ωB97M-V/SMD//B3LYP-D4 predicts that the cleavage of the Zn–Se bond by HBr in water for the Zn(OH)(H₂O)₂-SeH cluster model of ZnSe (extra explicit H2O: 3, etchant: 1 mol/L, preassociated, pathway: metal binds incoming ligand first) (remark: this method missed its lab check; the change with temperature is unreliable; the metal has fewer neighbors than in many solids, so may react far more easily than its film; the metal may hold too few waters; ωB97M-V's barriers on metals are below measured ones) has a free energy of activation ΔG_act (80 °C, max. rise from reactants or any prior minimum) of 47.7 kJ/mol and a decadic logarithm of the Eyring–Polanyi rate per bond in s⁻¹ at 80 °C with the pre-formed etchant complex at 1 mol dm⁻³ of 5.8. HSE06 predicts that a phosphorus–manganese defect pair (PN–MnGa) in GaN (charge +1, spin 3/2, about Cs symmetry, nucleus: Ga with 4 N at 1.92 to 1.98 Å, 2.89 Å from the atom with the most spin, mean of 2 alike) (remark: the isotropic part lacks core polarization) has a gallium-69 hyperfine parameter along the principal axis of weakest coupling of 12.9 MHz, an intermediate-magnitude principal value of the ⁶⁹Ga hyperfine tensor of 13.7 MHz and a ⁶⁹Ga principal hyperfine coupling constant (largest in magnitude) of 16.5 MHz. r2SCAN gives a Zn atom (bonded to 5 O; 3.57 Å from the defect) at an O vacancy holding one H (charge -1; as H on metal; the missing O was bonded to 1 Ga and 2 Zn; nearest metals Zn at 1.5 Å, Zn at 2.1 Å, Ga at 2.7 Å, Ga at 2.9 Å and Ga at 3.4 Å) in Ga-Zn-O in the amorphous phase (Ga:Zn at. ratio 1:1) (remark: such values missed their lab check; a learned potential made the glass; metals trap two of the electrons) a ⁶⁷Zn C_Q of -14.2 MHz and an asymmetry parameter of the nuclear quadrupole interaction of 0.41. r²SCAN+rVV10 predicts that Si on Se's site in α-GeSe in Pnma has a Q_Bader(Si), q = +2 of 0.79 e.